DFT results

* Tl2ZnSiSe4 (I-42m): HSE06 hybrid DFT computed band gap 0.97 eV
* VN2H2 (P-3m1, no. 164): r2SCAN meta-GGA ΔHf -0.57 eV atom⁻¹
* C3H2N2Cl4 (Cm, no. 8): r2SCAN+D4 density 1.77 g/cm³, E_hull (compound itself excluded from the hull) 201 meV atom⁻¹
* TlGeBr3 (R3m, no. 160): HSE06 hybrid DFT computed Eg (direct) 1.27 eV
* cubic perovskite CsSrCl3: r2SCAN meta-GGA high-frequency dielectric constant ε∞ (r2SCAN) 2.48
* BaC2O5 (C2/c, no. 15): HSE06 hybrid DFT computed band gap 6.81 eV
* NaFe2F6 (C2, no. 5): r2SCAN+U maximum magnetic moment on an individual atom 4.07 Bohr magnetons, magnetisation μ0M 0.11 T, energy advantage of parallel spin alignment over the best alternative arrangement -53.1 meV per magnetic atom
* CdIn2Te2Se2 (C2): HSE06 hybrid DFT computed band gap 1.55 eV